{"compound": "gas-phase dissociation CoCp(CO)(NCMe) → CoCp(CO) + MeCN", "system": "NCMe: acetonitrile", "method": "ωB97M-V//ωB97X-D3(BJ)", "remark": "not checked against measurements; a ground state's spin is unsure", "bond strength (BDE, 0 K) [eV]": 0.36}
{"compound": "gas-phase dissociation BMe3(SMe2) → BMe3 + Me2S", "method": "CCSD(T)//ωB97X-D3(BJ)", "remark": "not checked against measurements", "bond strength (BDE, 0 K) [eV]": 0.33}